polar orthorhombic HfO₂ (space group Pca2₁, orthorhombic), N_O–N_O center, charge +1, spin 1/2, on the O site with 3 Hf at a mean 2.10 Å and the O site with 3 Hf at a mean 2.10 Å, about C1 symmetry, nucleus: O with 4 Hf at 2.11 to 2.25 Å, 3.14 Å from the atom with the most spin; HSE (remark: the electron may be partly the host's own); ¹⁷O A_iso -3.73 MHz; ¹⁷O dipolar hyperfine coupling T (A∥ = a_iso + 2T) -1.47 MHz; ¹⁷O quadrupolar coupling constant C_Q -0.92 MHz; EFG asymmetry (V_xx − V_yy)/V_zz 0.28; local spin population from Voronoi analysis 0.006 electrons; net p-electron spin within the atom's projector augmented-wave sphere 0.004 electrons
C on Si's site near the interface of SiO2 on the polar faces of 4H-SiC (model 3), 4.1 Å into the amorphous SiO2 from interface 1, the Si face, (0001), of 4H-SiC against SiO2, at a site bonded to 4 O; HSE (remark: one site in one model; one charge is only metastable; includes a wider rearrangement of the stack; this method missed its lab check; includes rebonding); vertical charge transition level (charge +1 to 0) above the valence-band maximum of 4H-SiC 1.10 eV; E_rel (q: +1 → 0, after the vertical transition) 2.31 eV; configuration coordinate displacement ΔQ for the +1/0 transition 15.5 amu^½ Å
the reaction SiH2I2* → SiHI2* + H* on Si-terminated IrSi(011) (axes b < a < c) precovered with 2.5 CH2CHCH2 per nm², 1.57 nm² cell; optB88-vdW//rev-vdW-DF2 (remark: the same calculation in rev-vdW-DF2 missed its lab check on clean surfaces' barriers; it may split as it lands); transition-state energy relative to the adsorbed reactant 0.30 eV
gaseous MoMe(CO)2, name: dicarbonyl(methyl)molybdenum; binary-encounter-Bethe (BEB) theory on G0W0 levels//ωB97X-D3(BJ) (remark: not checked against measurements); Maxwellian-averaged ionization rate coefficient at an electron temperature of 2 eV 1.1e-15 m³/s; Maxwellian-averaged ionization rate coefficient at an electron temperature of 3 eV 6.1e-15 m³/s; Maxwellian-averaged ionization rate coefficient at an electron temperature of 5 eV 3e-14 m³/s; Maxwellian-averaged ionization rate coefficient at an electron temperature of 10 eV 1.3e-13 m³/s
clean (0001) facet of α-Al₂O₃, ligand transfer O* + Hacnac → O-H* + acnac* (acnac = 4-iminopent-2-en-2-olate), which hands acnac to a top Al atom (originally bonded to 3 O), 1.37 nm² cell; transition-state theory on ωB97M-V//r²SCAN+rVV10 (remark: not checked against measurements); log10 of the rate constant (s⁻¹) from the adsorbed state at 150 °C 8.6; log10 of the rate constant (s⁻¹) from the adsorbed state at 250 °C 9.4; log10 of the rate constant (s⁻¹) from the adsorbed state at 350 °C 10.0
hydroxylated hexagonal La2O3(0001), with 10.0 OH per nm², surface O atom (bonded to H and 2 La; accepting an H bond from O; 0.2 Å above the adsorbate-free surface's top heavy atom) beside intact adsorbed HCOOH, coverage 0.83 per nm²; r²SCAN on r²SCAN+rVV10 geometries (remark: one of several forms of this termination; the surface is metastable, as it has a lower form; at best metastable, as a reacted form is lower; a bond of the surface opens; a little less sure, as it converged slowly); Q_Bader of O (final state, incl. core-hole charge) -0.81 e
amorphous InGaZnO_x (In/Ga/Zn molar ratio 1/4/1), O atom (bonded to 1 In, 1 Ga and 1 Zn at 1.83 to 2.06 Å), defect-free, quenched sample 7; r²SCAN (remark: such values missed their lab check; a learned potential made the glass); oxygen-17 quadrupolar coupling C_Q 4.98 MHz; electric-field-gradient (EFG) asymmetry η 0.71
aqueous cleavage of the Si-O bond of Si(CH₂OH)(OH)₂-OSiH₃ (a cluster model of a low-k film or a silane's monolayer) by acid hydrolysis with H₃O⁺, 3 further explicit waters, etchant at 1 mol/L, associative path; r²SCAN-D4/SMD//B3LYP-D4 (remark: this method missed its lab check; probably too high, as the hydronium must stay beside the bond); ΔG‡ at 25 °C (maximum rise in G from the reactants or any prior minimum) 76.6 kJ mol⁻¹; lg(k/s⁻¹) per bond from Eyring theory at 25 °C and c(etchant) = 1 mol/L -0.6
cubic BN, O_N–Mg_B center, charge 0, atom: O with 3 B at 1.58 Å and 1 Mg at 1.81 Å, part of the defect; HSE06 ΔSCF on r²SCAN geometries (remark: such values missed their lab check); O 1s binding energy minus that of oxygen substituting for nitrogen in charge state +1 -0.98 eV
Si₄O₅N₂ on (001) silicon, Si atom (bonded to 1 N at 1.87 Å and 3 Si at 2.42 to 2.45 Å; bonded to the added N; 1.8 Å into the Si from the interface) at a Si dangling bond (backed by three Si, a centre of the Pb family) with N in place of the Si (charge 0; 0.8 Å into the Si from the interface) in a stack; r²SCAN ΔSCF on HSE06 geometries (remark: atoms' shifts narrowly missed their lab check; one small model of the interface; the frozen core made Si's shifts 12% too large in test molecules); ΔE_B(Si 2p) relative to the same atom in the defect-free system 1.08 eV
a-InGaZnO₄ (cooling rate 3 K/ps), O atom (bonded to 2 Ga and 2 Zn; 3.84 Å from the defect) at interstitial H (charge -1; as a hydroxyl; nearest metals Ga at 2.3 Å, Zn at 2.4 Å, Zn at 2.5 Å, Zn at 2.6 Å and In at 2.6 Å); LAK on r²SCAN geometries (remark: such values missed their lab check; a learned potential made the glass; it may ionize in a larger cell; metals trap two of the electrons, and in HSE06 such forms are almost never as stable as charge +1); oxygen-17 quadrupolar coupling C_Q 3.66 MHz
amorphous InGaZnO_x (In/Ga/Zn molar ratio 3/1/2), O atom (neighbours Ga at 1.94 Å (which has 4 O), In at 2.22 Å (5 O), In at 2.22 Å (5 O), In at 2.30 Å (6 O); 1.67 Å from the defect) at an O vacancy (charge +2; the missing O was bonded to 2 In, 1 Ga and 1 Zn; nearest metals In at 2.0 Å, Ga at 2.1 Å, In at 2.6 Å, Zn at 2.8 Å and Zn at 3.2 Å); r²SCAN ΔSCF (remark: not checked against measurements; a learned potential made the glass; includes a lasting rearrangement of the glass; without the cell's charged background, about 0.2 eV higher per unit of positive charge); XPS chemical shift ΔE_b of the O 1s level relative to its mean in the defect-free film 0.75 eV